Compound; Symmetry; Functional; Remark; Formation enthalpy [eV/atom]
CsMgAgTe2; Cmme; SevenNet-0 (machine-learned potential); -; -0.80
La2Zr2O5Te2; I4/mmm; r2SCAN+rVV10; -; -3.17
Ag2HgSnS2Te2; Fmm2; DFT-PBEsol; -; -0.15
Mg2Hg3STe4; R3m; PET-OMat-S (machine-learned potential); -; -0.41
InBiSb2Se2Te4; Pm; SCAN; doubtful: it includes the strain energy of another functional's geometry; -0.22
Al2Ir; C2/m; OFR2; doubtful: it includes the strain energy of another functional's geometry; -0.56
Cs3AuI2; I4/mmm; DFT-r2SCAN; -; -1.36
Ta2Au3; P4/nmm; DFT-PBEsol; -; -0.07
TiPt8; I4/mmm; SevenNet-0 (machine-learned potential); -; -0.43
YZr3; P-6m2; r2SCAN+SOC; -; 0.07
AlRh2Si; P4/mmm; DFT-r2SCAN; -; -0.88
MgTiAuPd; F-43m; rVV10; -; -0.53